crystal	space group	system	functional	remark	result
4H-SiC	P6₃mc, No. 186	Ti in an interstitial position, 4H polytype, charge +1, spin 3/2, about C3v symmetry, nucleus: Si with 4 C at 1.79 to 1.98 Å and 1 Ti at 2.22 Å, 2.22 Å from the atom with the most spin, mean of 3 alike	HSE06 hybrid DFT	the isotropic part lacks core polarization	²⁹Si isotropic hyperfine coupling constant -2.45 MHz; axial spin-dipolar term b of the ²⁹Si A-tensor (A∥ = a_iso + 2b) -2.36 MHz
Σ41 (910)[001] symmetric tilt grain boundary in bcc Mo	-	-	RPBE	not checked against measurements; may depend on the cell's size	separation energy 4.66 J/m^2
zinc-blende BP	-	Ni incorporated on the B sublattice	HSE06 hybrid DFT	a charge may not be stable; this method missed its lab check	lower limit of the stable charge states -2 e
melt-quenched amorphous InGaZnO₄ (quench rate 270 K/ps)	-	Ga atom (bonded to 4 O; 3.28 Å from the defect) at an O vacancy holding one H (charge -1; as H on metal; the missing O was bonded to 1 In, 1 Ga and 2 Zn; nearest metals Ga at 1.9 Å, Zn at 2.4 Å, Zn at 2.5 Å, In at 2.9 Å and Ga at 3.4 Å)	LAK on r2SCAN geometries	such values missed their lab check; a learned potential made the glass; it may ionize in a larger cell; metals trap two of the electrons, and in HSE06 such forms are almost never as stable as charge +1	nuclear quadrupole coupling constant C_Q of ⁷¹Ga -9.1 MHz
gas-phase silylation Cu(acac)2 + Si2H6 → Cu(SiH3)(acac) + SiH3OC(CH3)(CHC(CH3)(O))	-	acac: acetylacetonate	transition-state theory with Eckart tunneling on ωB97M-V//ωB97X-D3(BJ)	not checked against measurements	log₁₀ of the rate coefficient in cm³ molecule⁻¹ s⁻¹ at 100 °C in the high-pressure limit -31.5; log₁₀ of the rate coefficient in cm³ molecule⁻¹ s⁻¹ at 200 °C in the high-pressure limit -27.8; log₁₀ of the rate coefficient in cm³ molecule⁻¹ s⁻¹ at 300 °C in the high-pressure limit -25.5; log₁₀ of the rate coefficient in cm³ molecule⁻¹ s⁻¹ at 400 °C in the high-pressure limit -23.8
second intermediate in the aqueous cleavage of the Si-Si bond of SiH2(OH)-SiH2SiH3 (a cluster model of silicon) by HF2⁻	-	3 further explicit waters, etchant at 1 mol/L, associative path; at this point: with the bond broken and a new group on the center	ωB97M-V/SMD//B3LYP-D4	-	charge of the central Si in Knizia's intrinsic atomic orbital scheme 1.44 e; q_IAO(leaving Si) -0.35 e; bond order (Wiberg) of the new Si–F linkage 0.60
amorphous In-Ga-Zn oxide (In:Ga:Zn = 1:3:2)	-	Zn atom (with a share of the trapped electrons; neighbours O at 1.95, 2.08 and 2.08 Å; nearest metal Ga at 2.38 Å; 2.48 Å from the defect) at interstitial H (charge -1; as a hydroxyl; nearest metals Zn at 2.4 Å, Zn at 2.5 Å, Ga at 2.5 Å, Zn at 2.8 Å and In at 3.1 Å)	LAK ΔSCF on r2SCAN geometries	not checked against measurements; a learned potential made the glass; metals trap two of the electrons, and in HSE06 such forms are almost never as stable as charge +1; includes a lasting rearrangement of the glass; without the cell's charged background, about 0.2 eV higher per unit of positive charge	Zn 2p core-level binding energy shift relative to the Zn average in the defect-free film 0.12 eV
CCCHCCHCC(a) → CCHCCHCC(a) + C(a) on the ruthenium (101̄5) surface	-	-	harmonic transition-state theory on optB88-vdW//rev-vdW-DF2	the same calculation in rev-vdW-DF2 missed its lab check on barriers; the barrier may be too low, as DFT didn't follow the whole path	log10 kf(200 °C) in s⁻¹ -0.7; log10 kf(300 °C) in s⁻¹ 1.6; log10 kf(400 °C) in s⁻¹ 3.3; lg(k_rev/s⁻¹) at 300 °C, site-normalised, unit coverages 1.0